With LDA, we obtain for layered hexagonal (held flat) AlN with Mg on 25% of the cation sites and Ta on 12.5% of the cation sites (clamped to the wurtzite phase's (0001) plane at +3% biaxial strain, one quasi-random Al30Mg12Ta6N48 cell) (remark: not checked against measurements) an energy relative to the wurtzite film of 18.8 meV per formula unit.
Calculations on one impact of a neutral 6.8 eV Xe atom on bare Pt(111) (incident at 45° from the normal, on a line that passes 0.88 Å from Pt at the top and 1.29 Å from Pt at the top, slab at 0 K, depths below the host's highest atom, negative above it) with r2SCAN molecular dynamics (remark: one trajectory, not a mean) yield a total kinetic energy of the slab atoms after 362.4 fs of 1.70 eV.
Calculations on the gas-phase dissociative electron attachment e⁻ + Htfac → CH3C(O)CHCCF3⁻ + OH (parent molecule: trifluoroacetylacetone (enol)) with ωB97M-V//ωB97X-D3(BJ) (remark: not checked against measurements) yield a 0 K thermochemical limit for the reaction of 2.48 eV.
Calculations on an O atom (bonded to 2 In, 1 Ga and 1 Zn; 3.23 Å from the defect) at an O vacancy holding two H (charge +2; as one H on metal and a hydroxyl; the missing O was bonded to 2 In, 1 Ga and 1 Zn; nearest metals Ga at 1.7 Å, In at 2.2 Å, Zn at 2.6 Å, In at 2.7 Å and Ga at 3.7 Å) in amorphous mixed oxide of indium, gallium and zinc in the atomic proportions 1:3:2 with HSE06 on r2SCAN geometries (remark: such values missed their lab check; a learned potential made the glass) yield a ¹⁷O NMR quadrupolar coupling parameter C_Q of -2.86 MHz.
With binary-encounter-Bethe (BEB) theory on Hartree-Fock orbitals with an ωB97M-V threshold, we obtain for gaseous PH2 (name: phosphorus dihydride) (remark: not checked against measurements) an electron-impact ionisation rate coefficient for Maxwellian electrons at kT = 2 eV of 1.8e-16 m³/s, an electron-impact ionisation rate coefficient for Maxwellian electrons at kT = 3 eV of 1.4e-15 m³/s, an electron-impact ionisation rate coefficient for Maxwellian electrons at kT = 5 eV of 8.4e-15 m³/s and an electron-impact ionisation rate coefficient for Maxwellian electrons at kT = 10 eV of 3.9e-14 m³/s.
Calculations on interstitially incorporated Al in amorphous SiO₂ (total charge 0, sample mean over the set of cells) with r²SCAN (remark: a learned potential made the glass) yield a Bader charge on the aluminum (Al) atom before migration of 2.48 e, an initial-state total magnetic moment for migration of 1 Bohr magnetons, a distance from Al to its nearest atom at the start of migration of 1.71 Å and an elastic strain energy of the glass network at the start of migration of 10.36 eV.
With PBE0-D3(BJ)//ωB97X-D3(BJ), we obtain for the gas-phase dissociative ionization e⁻ + GaMe2(NCO) → GaMe2⁺ + NCO + 2 e⁻ (remark: not checked against measurements) a 0 K thermochemical limit for the reaction of 10.53 eV.
Calculations on an isolated neutral K–Zn atom pair (lowest electronic state found, relative to the separated-atom limit) with scalar-relativistic PBE0 (remark: not checked against measurements) yield an E_int at R = 1.8 Å of 5.783 eV, an E_int at R = 2 Å of 3.526 eV, an E_int at R = 2.2 Å of 2.187 eV, an E_int at R = 2.4 Å of 1.267 eV, an E_int at R = 2.6 Å of 0.688 eV and an E_int at R = 2.8 Å of 0.332 eV.
With r2SCAN+rVV10, we obtain for the reaction [C2H3O2]* + Ru(cymene)(chd) → [C2H3O2]Ru(cymene)* + chd (Ru(cymene)(chd) = (1,3-cyclohexadiene)(p-cymene)ruthenium) at a full inhibitor layer of acetic acid (bound by AcOH + NH2* → C2H3O2* + NH3; 4.3 per nm²) on amorphous Si3N4 with 4.3 NH2 and 4.3 NH per nm² (1.16 nm² cell) (remark: not checked against measurements; its edge-sharing tetrahedra may be unusually reactive; one patch of a glass that a learned potential made; the slab has a lower form) an energy of the separated products relative to the separated reactants of 2.32 eV.
With PBE0-D3(BJ)//ωB97X-D3(BJ), we obtain for an intermediate of the gas-phase ligand exchange MoF6 + Al(N(CH3)2)3 → Mo(N(CH3)2)F5 + Al(N(CH3)2)2F (singlet, both breaking and forming bonds present) (remark: not checked against measurements) an enthalpy relative to the separated reactants at 298 K of -137.4 kJ/mol.
Calculations on the gas-phase ligand exchange Ru(C2H5)Cp(CO)2 + AlH3 → RuH(C2H5)(CO)2 + AlH2Cp with ωB97X-V yield a length of the new ruthenium–hydrogen bond in the first reaction product of 1.54 Å, a BO_Mayer(Ru–H) of the new bond in product 1 of 0.92 and a net atomic charge of Ru in the first product by Hirshfeld partitioning of 0.28 e.
With PBE0-D3(BJ)//ωB97X-D3(BJ), we obtain for the gas-phase dissociation iPr-amd → CH3CNCH(CH3)2 + NiPr (parent molecule: the neutral radical of the N,N'-diisopropylacetamidinato ligand) (remark: not checked against measurements) a D_0 of 3.47 eV.
Calculations on interstitial O in a stack of orthorhombic Hf0.5Zr0.5O2 between TiN(111) electrodes with 5.6 more O per nm² (1.2 Å from the electrode's outer plane at interface 1, 6.3×10¹³ per cm²) with GGA-PBEsol (remark: one site in one model; the defect moves or rebonds away from this site) yield a defect-to-electrode electron transfer (Bader charge analysis) of -0.01 and a net atomic charge of O from Bader analysis of -1.32 e.
With r2SCAN+rVV10, we obtain for non-polar orthorhombic (Pbcn) HfO2 with Zn on 9.38% of the cation sites and compensating vacancies on 4.69% of the O sites (stress-free, one quasi-random Hf29Zn3O61 cell) an average QTAIM atomic charge of Zn of 1.37 e, an average QTAIM atomic charge of Hf of 2.72 e and an average QTAIM atomic charge of O of -1.36 e.
With r2SCAN+rVV10, we obtain for TiO₂ (anatase, 8 f.u.) with 2 of the Ti sites occupied by Sc and 1 of the O sites vacant (lowest-energy configuration found, zero stress, space group P1, axes of the ideal anatase cell with a ≤ b) (remark: not checked against measurements; the anatase cell is probably only metastable; the anatase cell is partly reconstructed) a length of lattice vector a of 3.406 Å, a b-axis lattice constant of 3.649 Å, a unit-cell edge length c of 10.757 Å, a Vf.u. of 32.18 Å³ and a maximum angular distortion of the unit cell from 90° of 14.7 °.
With PBEsol + defect scattering theory, we obtain for In_Si in TiSi₂ in Fddd (axes labelled so that c > b > a) (remark: not checked against measurements) a direction-averaged residual resistivity per atomic percent in the dilute limit of 5.79 μΩ cm per at.%.
With r2SCAN+rVV10, we obtain for 1,5-cyclooctadiene adsorbed on hydroxylated α-Al2O3(0001), with 15.3 bridging OH per nm² (0.73 intact molecules per nm²) a minimum nonbonded C(ads)···H(surf) distance of 2.24 Å.
With B3LYP-D4/C-PCM with no outer waters, we obtain for aqueous [Co(C3H4N2)(OH)(H2O)4]⁺ (octahedral, quartet, ligand bound by 1 ring N, protonated at ring N; ligand, in any protonation state: pyrazole) a bond length d(Co–N) to the ligand's ring donor atom of 2.116 Å, a Co–O(hydroxide) bond distance of 1.968 Å, a length of the shortest Co–OH₂ bond of 2.176 Å and a d_max(Co–OH2) of 2.206 Å.
With HSE06 ΔSCF, we obtain for an O atom (bonded to 3 Al at 1.70 to 1.88 Å; 5.0 Å from the defect's centre; 5.1 Å into the amorphous Al2O3 from the interface at the Ga face (0001) of GaN) at an O vacancy (charge 0; 3.6 Å into the amorphous Al2O3 from the interface at the Ga face (0001) of GaN) in a stack of Al₂O₃ on (0001) GaN (remark: atoms' shifts narrowly missed their lab check; one small model of the interface; the glass has partly ordered) an O 1s core-level shift relative to the same atom in the defect-free structure of 0.01 eV.
Calculations on an O atom (bonded to 3 Ga; 2.84 Å from the defect) at an O vacancy holding one H (charge -1; as H on metal; the missing O was bonded to 4 Ga; nearest metals Ga at 1.2 Å, Ga at 1.5 Å, Ga at 3.2 Å, Ga at 3.4 Å and Ga at 3.4 Å) in amorphous-phase Ga₂O₃ with r²SCAN (remark: such values missed their lab check; a learned potential made the glass; metals trap two of the electrons, and in HSE06 such forms are almost never as stable as charge +1) yield a ¹⁷O NMR quadrupolar coupling parameter C_Q of 5.68 MHz and a η (EFG) of 0.30.
Calculations on a near-interfacial V_Si center in a Si₄O₅N₂-on-Si(001) stack (1.8 Å deep on the Si side of interface 2, 4 Si bonds at the site) with HSE (remark: one site in one model; one charge is only metastable; includes a wider rearrangement of the stack; not converged with the cell's size; this method missed its lab check) yield an Et − Ev (+2/+1), Si of -0.13 eV, a separation of the Si conduction-band bottom from the +2/+1 charge-state transition level, E_CBM − ε of 1.26 eV, a thermodynamic transition level ε(+2/+1) relative to the valence band maximum of amorphous Si₄O₅N₂ of 2.07 eV, a thermodynamic transition level (+2/+1), energy below the conduction band minimum of amorphous Si₄O₅N₂ of 3.93 eV, an Et − Ev (+1/0), Si of -0.17 eV and a separation of the Si conduction-band bottom from the +1/0 charge-state transition level, E_CBM − ε of 1.30 eV.
With r²SCAN, we obtain for an In atom (neighbours O at 2.04, 2.10, 2.11 and 2.18 Å; nearest metal Zn at 2.92 Å; 2.57 Å from the defect) at an O vacancy (charge +1; the missing O was bonded to 3 In and 1 Zn; nearest metals In at 2.1 Å, Zn at 2.2 Å, In at 2.2 Å, In at 2.6 Å and Ga at 3.3 Å) in amorphous mixed oxide of indium, gallium and zinc in the atomic proportions 2:1:1 (remark: a learned potential made the glass; it may ionize in a larger cell; this form is never the stable one in HSE06) a spin-up minus spin-down s-electron count in the atomic PAW sphere of 0.008 electrons, an on-site p spin magnetisation within the PAW radius of 0.001 electrons and a d-orbital spin population in the atom's PAW sphere of 0.000 electrons.
Calculations on tetragonal (P42/nmc) ZrO₂ co-doped with 3.12 at.% Y and 3.12 at.% Nb (cation basis) (cell and ions relaxed to zero stress, single Zr₃₀YNbO₆₄ SQS cell) with r²SCAN (remark: the same calculation in r2SCAN+rVV10 missed its lab check) yield an average clamped static dielectric constant of 55.6, a lowest principal clamped static permittivity ε^S of 18.6, an intermediate principal static κ at fixed strain of 71.3 and a highest principal static relative permittivity at constant strain of 76.8.
With LAK on r2SCAN geometries, we obtain for an O atom (bonded to 3 In and 1 Ga; 3.30 Å from the defect) at an O vacancy (charge 0; the missing O was bonded to 2 In and 2 Ga; nearest metals In at 1.9 Å, Ga at 2.2 Å, In at 2.3 Å, Ga at 2.4 Å and In at 2.9 Å) in amorphous mixed oxide of indium, gallium and zinc in the atomic proportions 3:2:1 (remark: such values missed their lab check; a learned potential made the glass) a ¹⁷O NMR quadrupolar coupling parameter C_Q of 1.87 MHz.